transition-state theory on r2SCAN+rVV10 gives a palladium adatom on copper (110) (remark: this method missed its lab check on barriers) a Γ_hop per path in the easiest direction at 25 °C of 800000 s⁻¹, a Γ_hop per path in the easiest direction at 100 °C of 1.6e+07 s⁻¹, a Γ_hop per path in the easiest direction at 250 °C of 4.6e+08 s⁻¹ and a Γ_hop per path in the easiest direction at 400 °C of 3e+09 s⁻¹.
DFT-HSE06 predicts that antimony at the zinc position in MgZnO2 (magnesium zinc oxide) in Pmc21, orthorhombic (an ordered alloy) (remark: this charge state isn't settled) has a shortest Sb–O bond length, q = +3 of 1.91 Å, a Sb off-site displacement, q = +3 of 0.28 Å, a shortest Sb–O bond length, q = +1 of 2.08 Å and a Sb off-site displacement, q = +1 of 0.07 Å.
HSE06-D3(BJ)//r2SCAN+rVV10 gives the reaction Zr(OCH3)2* + F* + Si(CH3)3(OCH3)(g) → Zr(OCH3)3* + SiF(CH3)3(g) at a top Zr atom (originally bonded to 6 F) on β-ZrF4(-111) (1.80 nm² cell) (remark: not checked against measurements; a state may be metastable) an energy of reaction for ligand uptake of -0.12 eV.
r2SCAN+rVV10 predicts that layered hexagonal GaN doped with 33.3 cat% Gd, held flat (clamped to the wurtzite phase's (0001) plane at 0% biaxial strain, one quasi-random Ga32Gd16N48 cell) has a mean net Bader charge of Ga of 1.61 e, a mean net Bader charge of Gd of 1.88 e and a mean net Bader charge of N of -1.70 e.
r2SCAN+rVV10 predicts that the etch step (*Ge)SiBr3 → *GeBr + SiBr2(g) (SiBr2 leaving) on H/Ge(111) at a coverage of one H on every top-layer Ge atom (1.25 nm² cell) has a Ge–Br distance of the newly created bond at the product geometry of 2.36 Å.
r2SCAN+rVV10 gives the reaction Hf-O + HF → Hf-F + H-O of one molecule with one Hf-O bond in non-crystalline La2Hf2O7 (at one 2.03 Å bond picked for a low transition state, with the attacked Hf bonded to 6 O, and the leaving O to 1 Hf and 3 La at angles of 87°, 95° and 96° to the bond) (remark: a learned potential made the glass; other bonds change too; the molecule falls apart with no barrier; the attacked bond doesn't fully break; the energy may include a settling of the glass) a ZPE correction to the reaction energy (from the gas-phase molecule and pristine glass) of 0.11 eV.
ωB97X-D3(BJ) gives gaseous SiH2IOC(CF3)(CHC(CF3)(O)) a dipole moment μ of 1.01 D.
r2SCAN on HSE06 geometries predicts that As on Si's site next to Si on C's site in 4H-SiC in P63mc (4H polytype, charge 0, spin 1/2, on the hexagonal site of C and the quasi-cubic site of Si, about Cs symmetry, nucleus: C with 4 Si at 1.87 to 1.90 Å, 3.38 Å from the atom with the most spin) (remark: this charge is never the stable one) has a net spin within the atom's Voronoi cell of 0.008 electrons.
harmonic transition-state theory on r2SCAN+rVV10//rev-vdW-DF2 gives the elementary step *CH2OH → *CHOH + *H on the Si/Ti-terminated (131) facet of TiSi2 (C54 structure, a < b < c) (remark: the same calculation in rev-vdW-DF2 missed its lab check on barriers) a decadic logarithm of the forward rate coefficient in s⁻¹ at 200 °C of 3.8, a decadic logarithm of the forward rate coefficient in s⁻¹ at 300 °C of 5.4, a decadic logarithm of the forward rate coefficient in s⁻¹ at 400 °C of 6.4 and a log10(k_rev/s⁻¹) at 300 °C, per site at unit coverages of 7.2.
PBE0-D3(BJ) on r2SCAN+rVV10 geometries predicts that the reaction P=O + HCl → P(Cl)-OH of one molecule with one P=O bond in PSG with a cation fraction P/(P + Si) of 1/9 (model Si32P4O74) (mean over 3 typical bonds) (remark: barely checked against measurements; the glass is a bond-switching model; probably about 0.2 eV too low, to judge by coupled cluster on molecules; many such bonds gave no path) has an ETS (vs. free gas + empty glass) of 1.29 eV and a reaction barrier measured from the molecule's most stable state beside the bond of 1.51 eV.
PBEsol ΔSCF on HSE06 geometries predicts that a Si atom (bonded to 1 O at 1.64 Å, 1 P at 2.33 Å and 2 Si at 2.33 to 2.35 Å; bonded to the added P; 0.7 Å into the Si0.75Ge0.25 from the Si0.75Ge0.25/SiO2 interface at the channel's lower face) at a Si dangling bond (backed by two Ge and one Si) with P in place of the Si (charge 0; 0.5 Å into the Si0.75Ge0.25 from the Si0.75Ge0.25/SiO2 interface at the channel's lower face) in a stack of HfO2/SiO2/Si0.75Ge0.25(001) (channel strained to Si) (remark: atoms' shifts narrowly missed their lab check; one small model of the interface; the alloy is an ordered stand-in; the frozen core made Si's shifts 12% too large in test molecules) has a defect-induced shift in the Si 2p binding energy of the same atom of 0.14 eV, a ΔEB^initial(Si 2p) vs. the same atom without the defect of 0.15 eV and a final-state contribution to the Si 2p core-level shift relative to the same atom without the defect of -0.01 eV.
RPBE//rev-vdW-DF2 predicts that the reaction Me-amd* → CH3NC(CH3)NCH2* + H* on Ru(10-15) precovered with 3.0 O per nm² (1.35 nm² cell, Me-amd: N,N'-dimethylacetamidinate) (remark: not checked against measurements) has a reaction energy relative to isolated adsorbed species, without coadsorbate interactions of 0.57 eV.
DFT-r2SCAN predicts that Si-segregated Cu(001)/TiN(001) coincidence interface (substituting for Cu 1.6 Å from the interface plane, one solute atom per 0.83 nm², matched at 13:9 surface cells, rotated by 33.7°, TiN strained by 1.5% and 1.5%) (remark: not checked against measurements; an idealized interface, with no sites tried inside the TiN) has a segregation energy ΔE_seg from a bulk Cu substitutional site (negative if bound) of -0.34 eV.
RPBE + transition-state theory with a kT/h prefactor gives a Si dangling bond (backed by two Si and one O) near the interface of SiO2 on Si0.75Ge0.25(001) strained to Si (0.7 Å into the Si0.75Ge0.25 from interface 2, total charge 0, reaction: Si-F → bare Si + F in a nearby bond) (remark: one path at one site in one model; a lower spin state wasn't relaxed; not checked against measurements) a log10 of the forward rate in s⁻¹ at 125 °C of -21.0, a log10 of the forward rate in s⁻¹ at 400 °C of -6.9, a log₁₀ k₋ (k₋ in s⁻¹) at 125 °C of 3.7 and a log₁₀ k₋ (k₋ in s⁻¹) at 400 °C of 7.7.
r2SCAN+rVV10 predicts that Hf(NMe2)4 adsorbed on AlN(10-10), with one F on each top Al and one H on each top N (coverage 1.08 per nm², intact) has a closest bonding distance of adsorbate Hf to surface F of 2.29 Å, a closest bonding distance of adsorbate N to surface Al of 2.16 Å, a closest H···N hydrogen-bonding contact, surface N-H as donor of 2.10 Å, a largest Δd(Hf-N) on adsorption of 0.239 Å, a largest Δd(C-N) on adsorption of 0.036 Å and a largest Δd(C-H) on adsorption of -0.010 Å.
r2SCAN+rVV10 gives 2% biaxially compressed free-standing ML 2H-MoS2 containing one Ti_Mo defect (remark: not checked against measurements) a neutral-state formation energy with hcp titanium and body-centred cubic molybdenum as the reference phases of 0.05 eV.